DFT results

Q: What does r2SCAN give for HfTiAg in I4mm?
A: The D(E) averaged from about 0.2 eV below to about 0.2 eV above E_F is 0.417 states/eV per atom and the Fermi-surface average of v_F is 4.482 10⁵ m/s.

Q: What does PBEsol+D3(BJ) give for Si4GeC3 in Cm (+1.5% uniaxial strain along [010])?
A: The D(E) averaged from about 0.2 eV below to about 0.2 eV above E_F is 0.117 states/eV per atom.